Computed values

Cl₂CsLi (P4/nmm) | r2SCAN | bulk modulus 21 GPa
C (Fd-3m) | GFN1-xTB (tight binding) | bulk modulus 530 GPa [experimental value: bulk modulus = 443 GPa (diamond, polycrystal, CVD diamond)]
HfMoN₂ (P-6m2) | PET-OMat-S (machine-learned potential) | bulk modulus 286 GPa
Pd (Fm-3m) | PBEsol | bulk modulus 206 GPa [experimental value: bulk modulus = 180.8 GPa (298 K, isothermal)]
As₄Bi₃Ga₄In₄Sb (R3m) | PET-OMat-S (machine-learned potential) | bulk modulus 41 GPa
IrMo₂RuSi₈ (Cmmm) | PET-OMAD-S (machine-learned potential) | bulk modulus 164 GPa
GaInS₃ (R32) | PBE | bulk modulus 76 GPa
HfIn₂O₇Si (Cm) | MACE-MPA-0+D3(BJ) (machine-learned potential) | bulk modulus 111 GPa
lithium gallate (P4/mmm) | MACE-MPA-0 (machine-learned potential) | bulk modulus 171 GPa
MgZnSe2 (R3m) | SevenNet-l3i5+D3(BJ) (machine-learned potential) | bulk modulus 53 GPa
Se₅Te₃W₄ (P3m1) | PBE+D3(BJ) | bulk modulus 55 GPa
GeRu₂Si (Pmn2₁) | PET-OMAD-S (machine-learned potential) | bulk modulus 214 GPa
Cd₆S₆Se₃TeZn₄ (P1) | PET-OMAD-S (machine-learned potential) | bulk modulus 59 GPa
InGaS2 (R3m) | LDA | bulk modulus 36 GPa
H₃NaO₅S (Cc) | PBEsol | bulk modulus 25 GPa
MoSi₆VW (Fmm2) | PET-MAD-S 1.6 (machine-learned potential) | bulk modulus 191 GPa
Cu₄Sc₃Y (Im-3m) | PBE | bulk modulus 83 GPa
IrCu (P-6m2) | MACE-MPA-0 (machine-learned potential) | bulk modulus 244 GPa
Al₂As₃In₂Sb (Amm2) | PBEsol | bulk modulus 59 GPa
Bi₄SSe₅ (Pm) | SevenNet-l3i5+D3(BJ) (machine-learned potential) | bulk modulus 31 GPa
CN₃Ti₈ (Cmmm) | PBEsol | bulk modulus 213 GPa
GeO₂SiSr₆ (Imm2) | MACE-MPA-0+D3(BJ) (machine-learned potential) | bulk modulus 56 GPa
HfTiH2 (Pm) | SevenNet-l3i5 (machine-learned potential) | bulk modulus 136 GPa
Hf4ZrC4N (Imm2) | PET-MAD-S 1.6 (machine-learned potential) | bulk modulus 220 GPa
LiNaO₆Ta₂ (R3) | MACE-MPA-0 (machine-learned potential) | bulk modulus 103 GPa
Al₂NbNi (I-4m2) | PBEsol | bulk modulus 152 GPa
Al₃BNP₃ (Amm2) | PBEsol | bulk modulus 119 GPa
ZrSnGeSiO8 (P-1) | MACE-MPA-0 (machine-learned potential) | bulk modulus 189 GPa
O₅SbTa (Cc) | MACE-MPA-0 (machine-learned potential) | bulk modulus 125 GPa
In2GaSb3 (I-4m2) | PBE | bulk modulus 39 GPa
BiSbSeTe₂ (C2/m) | PET-OMat-S+D3(BJ) (machine-learned potential) | bulk modulus 35 GPa
Fe₃NiO₄ (Pm-3m) | SevenNet-l3i5 (machine-learned potential) | bulk modulus 138 GPa